{"formula": "H interstitial near the interfaces of a HfO₂/SiO₂/Si(110) gate stack", "case": "0.1 Å into the Si from interface 1, the upper (110) face of Si against SiO2, bonded to 1 O at charge +1, bonded to 1 Si at charge -1", "xc": "HSE06", "remark": "one site in one model; shallow levels aren't counted; its depth differs with its charge", "energetically favored charge state with EF at the VBM of silicon [e]": 1, "equilibrium charge state at EF = EC in Si [e]": -1}